DFT results

TaNb3N4 (P-6m2)
functional: a learned potential, at 300 K with vibrations, on a structure that the potential relaxed and DFT didn't
V(300 K) from an ML potential including phonons: 10.77 Å3/atom

LiN2ScZn (P3m1)
functional: a learned potential, at 300 K with vibrations, on a structure that the potential relaxed and DFT didn't
V(300 K) from an ML potential including phonons: 10.34 Å3/atom

GeKNbO6Sr (F-43m)
functional: a learned potential, at 300 K with vibrations, on a structure that the potential relaxed and DFT didn't
V(300 K) from an ML potential including phonons: 11.72 Å3/atom

β-Ge3N4 (P63/m)
functional: a learned potential, at 300 K with vibrations, on a structure that the potential relaxed and DFT didn't
V(300 K) from an ML potential including phonons: 12.29 Å3/atom

Al6O16TaV3 (P-1)
functional: a learned potential, at 300 K with vibrations, on a structure that the potential relaxed and DFT didn't
V(300 K) from an ML potential including phonons: 9.37 Å3/atom

Ag2SnTe3 (Immm)
functional: a learned potential, at 300 K with vibrations, on a structure that the potential relaxed and DFT didn't
V(300 K) from an ML potential including phonons: 26.24 Å3/atom

Pd3Au5 (P-6m2)
functional: a learned potential, at 300 K with vibrations, on a structure that the potential relaxed and DFT didn't
V(300 K) from an ML potential including phonons: 16.08 Å3/atom

MgN2W (R3m)
functional: a learned potential, at 300 K with vibrations, on a structure that the potential relaxed and DFT didn't
V(300 K) from an ML potential including phonons: 9.80 Å3/atom